Simulation summary

r2SCAN+rVV10 gives HfO2 in the tetragonal P42/nmc structure with Nd replacing 6.25% of the cations, charge-balanced by vacancies on 1.56% of the O sites (stress-free, one quasi-random Hf30Nd2O63 cell) (remark: not checked against measurements; the tetragonal cell is distorted, and is tetragonal only on average) a mean high-frequency relative permittivity of 4.72. r2SCAN+rVV10 gives Y,Ge-codoped t-ZrO2 (P42/nmc) with 6.25% Y and 3.12% Ge on the cation sublattice and 1.56% of O sites vacant for charge compensation (stress-free, one quasi-random Zr29Y2GeO63 cell) (remark: not checked against measurements) a mean high-frequency relative permittivity of 5.00. r2SCAN+rVV10 gives Ce-doped t-HfO2 (P42/nmc, 6.25% Ce on cation sites) (clamped to the polar phase's (111) plane at -2% biaxial strain, in its own lowest orientation, one quasi-random Hf30Ce2O64 cell) (remark: not checked against measurements; the tetragonal cell is distorted, and is tetragonal only on average) a mean high-frequency relative permittivity of 4.77. DFT (PBEsol) predicts that HfO2 in the polar orthorhombic Pca2_1 structure with Al replacing 6.25% and Si replacing 3.12% of the cations, charge-balanced by vacancies on 1.56% of the O sites (stress-free, one quasi-random Hf29Al2SiO63 cell) (remark: not checked against measurements) has a mean high-frequency relative permittivity of 4.99.